First-principles data

Calculations on the etch step (*O)Si(OH)3 + H2O(g) + NH3(g) → *OH + NH3(g) + Si(OH)4(g) (H2O breaking the last Si-O back bond, with NH3 as the proton's relay; once the site has reacted with 2 H2O) on hydroxylated α-cristobalite SiO2(101) (4.9 OH/nm², single silanols) (1.63 nm² slab model) with transition-state theory on HSE06-D3(BJ)//r2SCAN+rVV10 with a ωB97M-V cluster correction (remark: r2SCAN+rVV10 missed its lab check on barriers; the products lie above the transition state) yield a log10 of the rate constant of crossing the barrier in s⁻¹ (from the adsorbed state, 25 °C) of -7.8, a log10 of the rate constant of crossing the barrier in s⁻¹ (from the adsorbed state, 250 °C) of 0.6 and a log10 of the rate constant of crossing the barrier in s⁻¹ (from the adsorbed state, 600 °C) of 5.1.

With transition-state theory on r2SCAN+rVV10, we obtain for the reaction N-SiH(NMe2)2* + N2H4 → N-SiH(NMe2)(NHNH2)* + HNMe2 (co-reactant's ligand exchange; following N-H* + SiH(NMe2)3 → N-SiH(NMe2)2* + HNMe2; the grafted Si is bonded to one NH of the surface) on β-Si3N4(0001) with 6.0 NH2 and 6.0 NH per nm² (1.50 nm² cell) (remark: this method missed its lab check on barriers; a higher saddle may lie on the way) a log10 of the rate constant of crossing the barrier in s⁻¹ (from the adsorbed state, 300 °C) of -0.8 and a log10 of the rate constant of crossing the barrier in s⁻¹ (from the adsorbed state, 400 °C) of 1.1.

Calculations on the etch step (*Si)SiBr3 → *SiBr + SiBr2(g) (SiBr2 leaving; once the site has reacted with 2 HBr) on Si(100)-(2×1):Br with one Br on each dimer atom (A = 1.18 nm² per surface cell) with transition-state theory on HSE06-D3(BJ)//r2SCAN+rVV10 (remark: r2SCAN+rVV10 missed its lab check on barriers; includes the strain of a crowded layer) yield a log10 of the rate constant of crossing the barrier in s⁻¹ (25 °C) of -9.0, a log10 of the rate constant of crossing the barrier in s⁻¹ (250 °C) of 0.6 and a log10 of the rate constant of crossing the barrier in s⁻¹ (600 °C) of 5.8.

Calculations on the reaction O-H* + O-GaMe2* → (O)2GaMe* + CH4 (later ligand exchange; following O-H* + GaMe3 → O-GaMe2* + CH4; the grafted Ga is bonded to one O and one OH of the surface) on hydroxylated bixbyite In2O3(111), with 3.4 bridging OH per nm² (1.78 nm² cell) with transition-state theory on HSE06-D3(BJ)//r2SCAN+rVV10 (remark: r2SCAN+rVV10 missed its lab check on barriers; a lower path may exist; may be largely strain) yield a log10 of the rate constant of crossing the barrier in s⁻¹ (100 °C) of -7.6, a log10 of the rate constant of crossing the barrier in s⁻¹ (200 °C) of -3.3, a log10 of the rate constant of crossing the barrier in s⁻¹ (300 °C) of -0.5 and a log10 of the rate constant of crossing the barrier in s⁻¹ (400 °C) of 1.5.

With transition-state theory on RPBE//r2SCAN+rVV10, we obtain for the reaction Br* + H* → HBr(g) (recombinative desorption) at the two atoms of one dimer (Ge-Br and Ge-H) on otherwise H-passivated Si(001)-2×1 surface (lateral cell area of 2.36 nm²) (remark: r2SCAN+rVV10 missed its lab check on barriers; the products lie above the transition state; the saddle may be that of another motion) a log10 of the rate constant of crossing the barrier in s⁻¹ (400 °C) of 1.4, a log10 of the rate constant of crossing the barrier in s⁻¹ (600 °C) of 4.4, a log10 of the rate constant of crossing the barrier in s⁻¹ (800 °C) of 6.3 and a log10 of the rate constant of crossing the barrier in s⁻¹ (1000 °C) of 7.5.

Calculations on the reaction C2H5* → H* + C2H4(g) (β-hydride elimination; the group's β H atom goes to a surface As atom that is bonded to its site) at a threefold atom at the trench's edge and the dimer atom that it bears (Ga-C2H5 and bare As) on otherwise pristine GaAs(001)-(2×4)β2 (lateral cell area of 2.55 nm²) with transition-state theory on RPBE//r2SCAN+rVV10 (remark: not checked against measurements; the products lie above the transition state) yield a log10 of the rate constant of crossing the barrier in s⁻¹ (400 °C) of 2.8, a log10 of the rate constant of crossing the barrier in s⁻¹ (550 °C) of 4.7 and a log10 of the rate constant of crossing the barrier in s⁻¹ (700 °C) of 6.0.

Calculations on the reaction O-Hf(NMe2)3* + H2O → O-Hf(NMe2)2(OH)* + HNMe2 (co-reactant's ligand exchange; following O-H* + Hf(NMe2)4 → O-Hf(NMe2)3* + HNMe2; the grafted Hf is bonded to one O and one OH of the surface) on amorphous HfO2 with 6.7 OH/nm² (lateral cell area of 1.19 nm²) with transition-state theory on r2SCAN+rVV10 (remark: this method missed its lab check on barriers; a barrierless path may exist; one patch of a glass that a learned potential made; the barrier may be largely the molecule's release from another site) yield a log10 of the rate constant of crossing the barrier in s⁻¹ (from the adsorbed state, 100 °C) of 10.7, a log10 of the rate constant of crossing the barrier in s⁻¹ (from the adsorbed state, 200 °C) of 11.1, a log10 of the rate constant of crossing the barrier in s⁻¹ (from the adsorbed state, 300 °C) of 11.4 and a log10 of the rate constant of crossing the barrier in s⁻¹ (from the adsorbed state, 400 °C) of 11.5.

Calculations on the reaction PH2* → PH* + H* (decomposition of an adsorbed fragment; the group's H moves to a surface Si atom that is two bonds from its site) at two neighbouring atoms of a step's edge (Si-PH2 and bare Si) on stepped 4H-SiC(000-1) surface with bilayer steps, H-terminated except at the reaction site (lateral cell area of 2.62 nm²) with transition-state theory on RPBE//r2SCAN+rVV10 (remark: r2SCAN+rVV10 missed its lab check on barriers) yield a log10 of the rate constant of crossing the barrier in s⁻¹ (1100 °C) of 11.7, a log10 of the rate constant of crossing the barrier in s⁻¹ (1350 °C) of 11.9 and a log10 of the rate constant of crossing the barrier in s⁻¹ (1600 °C) of 12.0.

With transition-state theory on rev-vdW-DF2//r2SCAN+rVV10, we obtain for the etch step *MoOF2 + *F → MoOF3(g) (the Mo is an adatom, and takes F from the terrace) on Mo(110) with 8.0×10¹⁴ cm⁻² F adsorbed on the terrace (A = 1.12 nm² per surface cell) (remark: not checked against measurements; a structure isn't fully relaxed; the products lie above the transition state) a log10 of the rate constant of crossing the barrier in s⁻¹ (from the start of the path, 25 °C) of 4.4, a log10 of the rate constant of crossing the barrier in s⁻¹ (from the start of the path, 250 °C) of 8.0 and a log10 of the rate constant of crossing the barrier in s⁻¹ (from the start of the path, 600 °C) of 9.9.

With transition-state theory on rev-vdW-DF2//r2SCAN+rVV10, we obtain for the reaction Cl* + H* → HCl(g) (recombinative desorption) at neighbouring atoms of two dimers in one row (Ge-Cl and Ge-H) on otherwise clean Ge(001)-2×1, with one B atom as the first atom's partner in its dimer (2.56 nm² cell) (remark: r2SCAN+rVV10 missed its lab check on barriers; the products lie above the transition state) a log10 of the rate constant of crossing the barrier in s⁻¹ (300 °C) of 1.6, a log10 of the rate constant of crossing the barrier in s⁻¹ (400 °C) of 3.3 and a log10 of the rate constant of crossing the barrier in s⁻¹ (500 °C) of 4.6.

With transition-state theory on HSE06-D3(BJ)//r2SCAN+rVV10, we obtain for the reaction O-H* + Ti(OiPr)4 → O-Ti(OiPr)3* + iPrOH (first ligand exchange) on m-ZrO2(001) surface hydroxylated with 7.5 bridge-bonded OH per nm² (lateral cell area of 1.07 nm²) (remark: r2SCAN+rVV10 missed its lab check on barriers; crowded by its periodic images; the products lie above the transition state) a log10 of the rate constant of crossing the barrier in s⁻¹ (from the adsorbed state, 100 °C) of 10.6, a log10 of the rate constant of crossing the barrier in s⁻¹ (from the adsorbed state, 200 °C) of 11.0, a log10 of the rate constant of crossing the barrier in s⁻¹ (from the adsorbed state, 300 °C) of 11.2 and a log10 of the rate constant of crossing the barrier in s⁻¹ (from the adsorbed state, 400 °C) of 11.4.

With transition-state theory on rev-vdW-DF2//r2SCAN+rVV10, we obtain for the reaction Cl* + H* → HCl(g) (recombinative desorption; both atoms leave one Ge atom) with both atoms from the first of two neighbouring top atoms that aren't dimerised (GeH-Cl and GeH-H) on otherwise H-passivated Ge(001)-2×1 surface (lateral cell area of 2.56 nm²) (remark: r2SCAN+rVV10 missed its lab check on barriers) a log10 of the rate constant of crossing the barrier in s⁻¹ (300 °C) of -0.2, a log10 of the rate constant of crossing the barrier in s⁻¹ (400 °C) of 1.9 and a log10 of the rate constant of crossing the barrier in s⁻¹ (500 °C) of 3.4.

Calculations on the etch step *Ru + *F → RuF(g) (the Ru is an adatom, and takes F from the terrace) on Ru(0001) with 1.0×10¹⁴ cm⁻² F adsorbed on the terrace (A = 1.01 nm² per surface cell) with transition-state theory on rev-vdW-DF2//r2SCAN+rVV10 (remark: not checked against measurements; its electronic state is in doubt; the products lie above the transition state; the saddle may be that of another motion) yield a log10 of the rate constant of crossing the barrier in s⁻¹ (25 °C) of 10.1, a log10 of the rate constant of crossing the barrier in s⁻¹ (250 °C) of 11.2 and a log10 of the rate constant of crossing the barrier in s⁻¹ (600 °C) of 11.9.

With transition-state theory on r2SCAN+rVV10, we obtain for the reaction H* + H* → H2(g) (recombinative desorption) at neighbouring atoms of two dimers in one row (Ge-H and Ge-H) on Si0.75Ge0.25(001)-(2×1) at the Si in-plane lattice parameter (ε = −1.0%), otherwise clean (lateral cell area of 2.36 nm²) (remark: this method missed its lab check on barriers; one random arrangement of the alloy) a log10 of the rate constant of crossing the barrier in s⁻¹ (400 °C) of 3.1, a log10 of the rate constant of crossing the barrier in s⁻¹ (600 °C) of 5.5, a log10 of the rate constant of crossing the barrier in s⁻¹ (800 °C) of 6.9 and a log10 of the rate constant of crossing the barrier in s⁻¹ (1000 °C) of 8.0.

Calculations on the reaction N-H* + Sn(NMe2)4 → N-Sn(NMe2)3* + HNMe2 (first ligand exchange) on AlN(10-10) with NH2 on every surface Al and H on every surface N, one per atom (lateral cell area of 0.93 nm²) with transition-state theory on rev-vdW-DF2//r2SCAN+rVV10 (remark: r2SCAN+rVV10 missed its lab check on barriers; a higher saddle may lie on the way; a lower path may exist; crowded by its periodic images) yield a log10 of the rate constant of crossing the barrier in s⁻¹ (from the adsorbed state, 100 °C) of 0.3, a log10 of the rate constant of crossing the barrier in s⁻¹ (from the adsorbed state, 200 °C) of 2.9, a log10 of the rate constant of crossing the barrier in s⁻¹ (from the adsorbed state, 300 °C) of 4.7 and a log10 of the rate constant of crossing the barrier in s⁻¹ (from the adsorbed state, 400 °C) of 5.9.

With transition-state theory on r2SCAN+rVV10, we obtain for the reaction HfCl4 → HfCl3* + Cl* (dissociative adsorption) on bare rutile SnO2(110) (lateral cell area of 1.29 nm²) (remark: this method missed its lab check on barriers; sensitive to the slab's thickness; the saddle may be that of another motion) a log10 of the rate constant of crossing the barrier in s⁻¹ (from the adsorbed state, 100 °C) of 6.5, a log10 of the rate constant of crossing the barrier in s⁻¹ (from the adsorbed state, 200 °C) of 7.9, a log10 of the rate constant of crossing the barrier in s⁻¹ (from the adsorbed state, 300 °C) of 8.9 and a log10 of the rate constant of crossing the barrier in s⁻¹ (from the adsorbed state, 400 °C) of 9.5.